DFT results

Task: estimate the RPBE//rev-vdW-DF2 result for SiFN(CH₃)₂* on Si-terminated Mo₃Si(110) (remark: the same calculation in rev-vdW-DF2 missed its lab check).
Answer: formation energy (against CH4(g), NH3(g), SiH4(g), HF(g) and H2(g)) 0.52 eV

Task: estimate the hybrid DFT (HSE06) result for a substitutional zinc dopant in silicon (charge -1, spin 1/2, about Cs symmetry, nucleus: Si with 4 Si at 2.36 to 2.37 Å, 3.81 Å from the atom with the most spin, mean of 2 alike).
Answer: net spin on the atom (in its Voronoi cell) 0.033 electrons, net s spin on the atom (in its PAW sphere) 0.002 electrons, net p spin on the atom (in its PAW sphere) 0.014 electrons and net d spin on the atom (in its PAW sphere) 0.001 electrons

Task: estimate the hybrid DFT (HSE06) result for zirconium on the silicon site in β-silicon nitride (charge -1, spin 1/2, about Cs symmetry, nucleus: Si with 4 N at 1.67 to 1.74 Å, 3.25 Å from the atom with the most spin) (remark: the isotropic part lacks core polarization).
Answer: principal ²⁹Si hyperfine value (smallest in size) -19.3 MHz, principal ²⁹Si hyperfine value (middle in size) -19.4 MHz and principal ²⁹Si hyperfine value (largest in size) -23.5 MHz

Q: What does PW6B95-D3(BJ)//ωB97X-D3(BJ) give for the product complex of the gas-phase protolysis Cu(acac)2 + HI → Cu(acac)I + Hacac (doublet; Hacac: acetylacetone (enol), acac: acetylacetonate) (remark: not checked against measurements)?
A: The enthalpy at 298 K relative to the separated reactants is -58.3 kJ/mol.

Task: estimate the harmonic transition-state theory on rev-vdW-DF2 result for the reaction Ir(MeCp)(chd)* → Ir(cyclo[CH2CHCHCHCHCH])(MeCp)* + H* on Ir(111) precovered with 5.6 NH per nm² (1.61 nm² cell, chd: 1,3-cyclohexadiene) (remark: this method missed its lab check on clean surfaces' barriers; the layer has a lower arrangement that the search missed; the search may have missed a lower arrangement of the layer; may be too fast, as any rise to the separated fragments isn't counted).
Answer: log10 of the forward rate constant in s⁻¹ (200 °C) 1.1, log10 of the forward rate constant in s⁻¹ (300 °C) 3.1, log10 of the forward rate constant in s⁻¹ (400 °C) 4.5 and log10 of the reaction probability per collision from the gas (300 °C, if the layer doesn't block it) -6.7

Task: estimate the PBE0-D3(BJ)/SMD//B3LYP-D4 with 12 explicit outer waters result for [Ga(H₂O)₆]³⁺(aq) + C₂H₂N₃⁻(aq) ⇌ [Ga(C₂H₃N₃)(OH)(H₂O)₄]²⁺(aq) + H₂O (ligand, in any protonation state: 1,2,3-triazole) (remark: the same calculation in ωB97M-V/SMD missed its lab check; the method's mean absolute error on like measurements is 2.2 log units).
Answer: log10 of the binding constant at 25 °C 7.2

Q: What does ωB97M-V with measured sublimation enthalpies and rev-vdW-DF2's formation energy of the solid give for the reaction Ti(CH3)Cl3(g) + 4 Si2Cl6(g) + 2 H2(g) → TiSi2(s) + 6 SiCl4(g) + CH4(g) + 3 HCl(g) (remark: this method missed its lab check)?
A: The reaction enthalpy at 298 K is -0.42 eV.

Task: estimate the PBEsol on rescaled r2SCAN geometries result for a suspended (100)-oriented film, 3.04 nm in thickness, of cubic copper (Fm-3m) (thickness 17 ML, temperature 300 K, current direction [001]) (remark: not checked against measurements).
Answer: ballistic conductance per width 42.8 G₀/nm, ballistic conductance per cross-sectional area 1.09 ×10¹⁵ S/m², ratio to the bulk's ballistic conductance per area 0.979 and ratio to the bulk's conductivity (at the same constant relaxation time) 0.951

Q: What does DFT-PBEsol give for anatase TiO2 with 2 Al for Ti and 1 O vacancy in 8 formula units (lowest arrangement found, (101) film at 0% biaxial strain, space group P-1, the ideal anatase cell's axes) (remark: not checked against measurements; the anatase cell is partly reconstructed; for one orientation of the dopants)?
A: The lattice constant a is 3.428 Å, the lattice constant b is 3.646 Å, the lattice constant c is 10.265 Å, the volume per formula unit is 31.32 Å³ and the largest deviation of a cell angle from 90° is 12.0 degrees.

Task: estimate the DFT (r2SCAN) result for an O atom (bonded to 3 Ga; 2.70 Å from the defect) at an O vacancy holding one H (charge -1; as H on metal; the missing O was bonded to 2 In and 1 Ga; nearest metals Ga at 1.8 Å, In at 2.2 Å, In at 2.4 Å, Ga at 3.4 Å and Zn at 3.5 Å) in amorphous In-Ga-Zn oxide (In:Ga:Zn = 3:1:2) (remark: not checked against measurements; a learned potential made the glass; it may ionize in a larger cell; metals trap two of the electrons, and in HSE06 such forms are almost never as stable as charge +1; without the cell's charged background, about 0.2 eV higher per unit of positive charge; with the core hole its sign may differ).
Answer: initial-state O 1s binding-energy shift (relative to its element's mean in the defect-free film) 0.58 eV and initial-state O 1s binding-energy shift (relative to the same atom without the defect) -0.23 eV

Q: What does DD-r2SCAN give for a complex of titanium on the silicon site and a vacant carbon site in 4H-silicon carbide (P6₃mc) (hk configuration, C(h) and Si(k) sites, total magnetic moment 1 μ_B for q = +1 and 0 μ_B for q = 0) (remark: the spin is unsure; a lower electronic state was found; such values missed their lab check)?
A: The vertical emission energy if radiative (electron capture at charge +1) is 1.51 eV, the vertical photoionization energy (electron release from charge 0) is 2.44 eV, the vertical emission energy if radiative (hole capture at charge 0) is 1.07 eV and the vertical photoionization energy (hole release from charge +1) is 1.99 eV.

Task: estimate the r2SCAN+rVV10//rev-vdW-DF2 result for the elementary step CH₃O* → CH₃* + O* on β-Mo₂N(001) (Mo/N termination) (remark: not checked against measurements).
Answer: reaction energy (each species adsorbed separately) -0.67 eV

Q: What does harmonic transition-state theory on optB88-vdW//rev-vdW-DF2 give for the reaction cyclo[C(CH2CH3)(SiI2)CHCHCHCH]* → (EtCp)* + SiI2* on Si-terminated CoSi2(111) (remark: the same calculation in rev-vdW-DF2 missed its lab check on barriers)?
A: The log10 of the forward rate constant in s⁻¹ (200 °C) is 6.1, the log10 of the forward rate constant in s⁻¹ (300 °C) is 7.3, the log10 of the forward rate constant in s⁻¹ (400 °C) is 8.1 and the log10 of the backward rate constant in s⁻¹ (300 °C, per site at unit coverages) is 4.0.

Task: estimate the DD-PBE0 on r2SCAN geometries result for an interstitial Rh impurity in hydrogenated silicon nitride dielectric (amorphous SiN:H, [H] = 20 at.%) (ensemble mean over amorphous models, lowest-energy site in each) (remark: not checked against measurements; the glass is a bond-switching model; the guest binds to a flaw of the glass in some cells).
Answer: transition level above valence band (+3/+2) 0.47 eV and transition level above valence band (+2/+1) 1.31 eV

Q: What does CCSD(T)//ωB97X-D3(BJ) give for the gas-phase dissociative ionization e⁻ + IrClBr2 → IrClBr + Br⁺ + 2 e⁻ (remark: not checked against measurements)?
A: The thermochemical threshold energy at 0 K is 13.66 eV.

Q: What does DFT (r2SCAN) give for the Σ13 (320)[001] symmetric tilt grain boundary in β-Sn (remark: not checked against measurements)?
A: The work of cleaving the perfect crystal on the boundary's planes is 1.05 J/m².

Q: What does r2SCAN+rVV10 give for the reaction [C2H5O]* + HfCl4 → Cl* + [C2H5O]HfCl3 at a full inhibitor layer of ethanol (bound by EtOH + OH* → C2H5O* + H2O; 4.7 per nm²) on amorphous Ta₂O₅ with 4.7×10¹⁴ OH/cm² (cell footprint 1.27 nm²) (remark: not checked against measurements; one patch of a glass that a learned potential made; the slab has a lower form)?
A: The reaction energy (from the separated reactants to the separated products) is 0.06 eV.

Q: What does RPBE//rev-vdW-DF2 give for H transfer from CH₃CH₂OH* to Me-amd* to form HMe-amd* and CH₃CH₂O* on Ru(0001) (HMe-amd: N,N'-dimethylacetamidine, Me-amd: N,N'-dimethylacetamidinate) (remark: not checked against measurements)?
A: The reaction energy (each species adsorbed separately) is -0.11 eV.

Q: What does DFT (r2SCAN) give for the 19 O atoms (those within 4 Å of the defect) at an O vacancy holding two H (charge 0; as two H on metals; the missing O was bonded to 4 In; nearest metals In at 1.9 Å, In at 2.4 Å, In at 2.6 Å, In at 3.5 Å and In at 3.6 Å) in amorphous InGaZnO_x (In/Ga/Zn molar ratio 2/1/1) (remark: not checked against measurements; a learned potential made the glass; includes a lasting rearrangement of the glass)?
A: The mean initial-state O 1s binding-energy shift (relative to the same atoms without the defect) is 0.16 eV.

Task: estimate the HSE06+D3(BJ) result for V_O near the a-HfO₂/1L-WSe₂ interface (at a depth of 5.0 Å in amorphous HfO₂ from interface 2, 3-fold coordinated by Hf) (remark: one site in one model; a metastable level; this method missed its lab check; includes rebonding).
Answer: vertical level above valence band of monolayer WSe2 (charge 0 to +1) 0.62 eV, relaxation energy after the vertical transition (charge 0 to +1) 1.11 eV and mass-weighted displacement ΔQ between the charge states (+1/0) 8.3 amu^½ Å

Task: estimate the transition-state theory on optB88-vdW//r2SCAN+rVV10 (no better than guessing on published processes) result for the initial uptake of MoCl5 after the inhibitor acetylacetone (enol) (100 Pa; a full layer wherever it stays) on bare (001)-oriented C54 TiSi₂ compared to amorphous SiO₂ having 4.1 OH sites per square nanometer (gas-phase precursor at a pressure of 10 Pa) (remark: r2SCAN+rVV10 missed its lab check on sticking probabilities; first steps on ideal surfaces, not a film's selectivity; one patch of a glass that a learned potential made; the slab has a lower form; this approach missed its lab check on selectivity; uptake on SiO2 may be too low; uptake on TiSi2(001) may be too high).
Answer: log10 of the uptake rate on TiSi2(001) over that on SiO2 (250 °C) 0.0

Q: What does ωB97X-D3(BJ) give for the transition state of the gas-phase reaction HfCpCl3 + Si(OH)(NH2)3 → Hf(OSi(NH2)3)CpCl2 + HCl (singlet path; second reactant: a molecular model of a silanol on nitride; surface modeled: silicon nitride) (remark: another of the model's groups binds in the highest saddle, which may lie too low)?
A: The magnitude of the imaginary frequency is 115 cm-1, the Hf-N distance (additional bond between the two reactants) is 2.37 Å, the Hf-N Mayer bond order (additional bond between the two reactants) is 0.45 and the total Hirshfeld charge on the first reactant's atoms is -0.07 e.

Task: estimate the RPBE result for the (41-54) twin boundary in WC-type MoP (remark: not checked against measurements).
Answer: grain boundary energy 1.636 J/m²

Task: estimate the r2SCAN with semicore states result for an In atom (bonded to 6 O at 2.09 to 2.63 Å) in amorphous InGaZnO_x (In/Ga/Zn molar ratio 2/1/2) (quenched, defect-free, sample ID 2) (remark: such values missed their lab check, which had only other elements; a learned potential made the glass).
Answer: quadrupole coupling C_Q of ¹¹⁵In -292 MHz

Q: What does optB88-vdW//rev-vdW-DF2 give for the reaction Ru(dmbd)* → Ru* + dmbd* on Ru/Si-terminated CsCl-type RuSi(110) (dmbd: 2,3-dimethylbutadiene) (remark: this method puts whole depositions too far uphill)?
A: The reaction energy (each species adsorbed separately) is 1.18 eV.

Q: What does r2SCAN on r2SCAN+rVV10 geometries give for the reaction Si-C + HCl → Si-Cl + H-C of one molecule with one Si-C bond in hydrogenated amorphous silicon carbonitride (SiCN:H) with 39% H (modelled as Si36N22C28H54) (at the bond with the lowest transition state found) (remark: barely checked against measurements; the glass is a bond-switching model; probably about 0.2 eV too low, to judge by coupled cluster on molecules; the molecule may have easier ways to react)?
A: The activation barrier (from the molecule's lowest state beside the bond) is 0.30 eV.

Task: estimate the LC-ωPBE-D3(BJ)/SMD//B3LYP-D4 result for the wet-etch step in which aqueous OH⁻ breaks the Si-H bond of SiGe (modeled as the cluster Si(GeH₃)₂(OH)-H) (explicit solvation by 3 further H2O, 1 mol dm⁻³ etchant, by an associative mechanism) (remark: this method missed its lab check).
Answer: Gibbs energy barrier at 25 °C (largest rise from the reactants or any minimum reached first) 62.5 kJ/mol and log10 of the Eyring rate per bond in s⁻¹ (25 °C, 1 mol/L of etchant) 1.8

Q: What does RPBE ΔSCF on r2SCAN+rVV10 geometries give for a Hf atom (bonded to 4 Cl, and to 4 Mo of the surface) of intact adsorbed HfCl4 on bare Mo(110) (coverage 0.89 per nm²) (remark: not checked against measurements; less sure for a transition metal in a compound)?
A: The core-level Hf 4f7/2 binding-energy shift (relative to Hf bonded to 4 Cl in gaseous HfCl4, after adding the adsorbate-free surface's work function) is -4.34 eV.

Q: What does rev-vdW-DF2 give for the reaction CCC* → C2* + C* on Si-terminated ZrSi2(021) (axes c < a < b) (remark: not checked against measurements)?
A: The reaction energy (each species adsorbed separately) is -0.04 eV.

Q: What does r2SCAN+rVV10 give for adsorbed Si₂H₆ on an isolated S-deficient MoS₂ monolayer, one out of every 16 upper-face S atoms being absent (molecularly adsorbed at 0.72 per nm²) (remark: at best metastable, as a reacted form is lower in r2SCAN+rVV10)?
A: The shortest nonbonded distance from adsorbate Si to surface S is 3.62 Å, the largest change in Si-Si bond length on adsorption is 0.005 Å and the largest change in Si-H bond length on adsorption is 0.002 Å.

Q: What does HSE06-D3(BJ)//r2SCAN+rVV10 give for the reaction O-[C4H12NSi]* + Mo(NMe2)4 → O-Mo(NMe2)3* + [C4H12NSi]NMe2 (Mo(NMe2)4 = tetrakis(dimethylamido)molybdenum) at a full inhibitor layer of bis(dimethylamino)dimethylsilane (bound by SiMe2(NMe2)2 + H* → SiC4H12N* + C2H7N; 1.8 per nm²), less one molecule per cell, on amorphous Al₂O₃ with 7.2×10¹⁴ OH/cm² (cell footprint 1.11 nm²) (remark: not checked against measurements; from a constrained structure, not a true saddle; its electronic state is in doubt; one patch of a glass that a learned potential made; the slab has a lower form; the true top may be higher)?
A: The activation barrier (from the adsorbed state) is 2.59 eV.

Task: estimate the r2SCAN on HSE06 geometries result for Co on In's site in bixbyite In2O3 (Ia-3) (charge +1, spin 1/2, on the In site with 6 O at a mean 2.18 Å, about S6 symmetry, nucleus: O with 1 Co at 1.94 Å and 3 In at 2.22 to 2.27 Å, 1.94 Å from the atom with the most spin, mean of 6 alike) (remark: in a test radical the isotropic part was over 25% off the all-electron value).
Answer: isotropic ¹⁷O hyperfine coupling a -0.76 MHz and axial ¹⁷O hyperfine coupling b (A∥ = a + 2b) 6.42 MHz